Computed values

crystal	symmetry	case	theory	remark	result
PdGaTeO6	C2/c, #15	300 K	r2SCAN	-	frequency at 50% cumulative lattice thermal conductivity for 100 nm grains 96 cm^-1; frequency at 90% cumulative lattice thermal conductivity for 100 nm grains 226 cm^-1
CrPS4	C2/m	-	r2SCAN+rVV10 and PBEsol+U	-	total (electronic + ionic) dielectric constant 9.6
SnGeSi2	I-42d, #122	-	r2SCAN	signs depend on the cell's orientation	piezoelectric matrix element d14 (strain-charge form) 0.6 pC/N; piezoelectric matrix element d36 (strain-charge form) 0.3 pC/N
tungsten digermanide (WGe2)	Pnma, #62	-	PBEsol with spin–orbit coupling	-	energy below which phonons contribute half of the electrical resistivity at 77 K 16 meV
chopinite trimagnesium phosphate	P21/c, #14	-	r2SCAN	-	averaged Mg self-IFC 163 N/m; averaged P self-IFC 1047 N/m; averaged O self-IFC 353 N/m
W2CoB2	Immm, #71	-	r2SCAN	-	ħΩ_p 4.5 eV; RMS Fermi speed 0.39 ×10⁶ m/s; N(EF) for both spins 0.50 per eV per atom; dimensionless electron–phonon coupling (EPC) strength λ 0.34; transport electron-phonon coupling constant 0.38; λtr-weighted median phonon energy 23 meV
La3Al5S12	Ia-3d, #230	-	r2SCAN	-	max. phonon frequency 492 cm^-1; DOS-weighted average phonon frequency ωav 238 cm^-1; Debye temp. (from avg. phonon frequency) 457 K; largest gap in the vibrational density of states (VDOS) 0 cm^-1; vibrational energy at 0 K 44.3 meV atom⁻¹; cv at 298 K 0.470 kJ/(kg K)
platinum(IV) sulfide (PtS2)	P63mc, #186	-	r2SCAN and r2SCAN+rVV10	signs depend on the cell's orientation	EO coefficient r33 5.17 pm/V; EO coefficient r51 1.59 pm/V; EO coefficient r13 0.82 pm/V
anti-Ruddlesden-Popper Ca4Sb2O	I4/mmm	-	r2SCAN with spin–orbit coupling	-	undoped electrical conductivity over relaxation time at 600 K 0.00011 ×10¹⁸ per Ω m s; undoped electrical conductivity over relaxation time at 900 K 0.0062 ×10¹⁸ per Ω m s
Na2Au	I4/mcm	-	r2SCAN with spin–orbit coupling	The undoped crystal's own electrons and holes change the coefficient by 10 μV/K or more up to 10²¹ per cm³ at 300 K, up to 10²¹ at 600 K and up to 10²¹ at 900 K, and the second set's often at heavier doping and lower temperature too. Those values, of which some even have their sign reversed, hang on the overlap, and on giving electrons and holes the same relaxation time. r2SCAN can close a real gap	undoped electrical conductivity over relaxation time at 300 K 640 ×10¹⁸ per Ω m s; undoped electrical conductivity over relaxation time at 600 K 630 ×10¹⁸ per Ω m s; undoped electrical conductivity over relaxation time at 900 K 630 ×10¹⁸ per Ω m s
PtIn6Ga2O8	Fm-3m, #225	conduction-band electrons	r2SCAN with spin–orbit coupling	The undoped crystal's own electrons and holes change the coefficient by 10 μV/K or more up to 10¹⁸ per cm³ at 900 K, and the second set's often at heavier doping and lower temperature too. Those values hang on the gap, and on giving electrons and holes the same relaxation time. r2SCAN usually makes a gap too narrow. HSE06 gives these bands a gap of 1.47 eV	Seebeck coefficient at 300 K and a carrier concentration of 1e+18 cm⁻³ -241 μV/K; Seebeck coefficient at 300 K and a carrier concentration of 1e+19 cm⁻³ -87 μV/K; Seebeck coefficient at 300 K and a carrier concentration of 1e+20 cm⁻³ -26 μV/K
pyrite-type osmium disulfide	Pa-3, #205	conduction-band electrons	r2SCAN with spin–orbit coupling	The undoped crystal's own electrons and holes change the coefficient by 10 μV/K or more up to 10¹⁹ per cm³ at 300 K, up to 10¹⁹ at 600 K and up to 10²⁰ at 900 K, and the second set's often at heavier doping and lower temperature too. Those values hang on the gap, and on giving electrons and holes the same relaxation time. r2SCAN usually makes a gap too narrow. HSE06 gives these bands a gap of 0.67 eV	maximum S²σ/τ at 300 K for abs(S) ≥ 100 μV/K 1.8 ×10¹⁰ W/(m K² s)
NaSmTe2	R-3m	holes	HSE06	-	largest ratio of power factor to scattering time at 300 K 13 ×10¹⁰ W/(m K² s); largest ratio of power factor to scattering time at 600 K 34 ×10¹⁰ W/(m K² s); largest ratio of power factor to scattering time at 900 K 54 ×10¹⁰ W/(m K² s)
BiAsSe	Pnma, #62	600 K	r2SCAN+rVV10	-	frequency at 50% cumulative lattice thermal conductivity for 100 nm grains 47 cm^-1; frequency at 90% cumulative lattice thermal conductivity for 100 nm grains 172 cm^-1
PtSe4	P21/c, #14	300 K	r2SCAN+rVV10	metallic, and in good metals electrons carry most of the heat; the lattice part leaves out scattering by electrons, so may be too high	lattice contribution to the thermal conductivity along a within one grain of size 100 nm 0.68 W/m-K; phonon thermal conductivity in the b direction inside one 100 nm grain 5.3 W/m-K; phonon thermal conductivity in the c direction inside one 100 nm grain 4.0 W/m-K
WMo3Se2S6	P-6m2, #187	-	r2SCAN+rVV10 and r2SCAN	-	highest thickness-shear piezoelectric coupling K² 0.0 %; maximum e31,f of a clamped film 0.05 C/m²; (e31,f²/ε)_max 0.02 GPa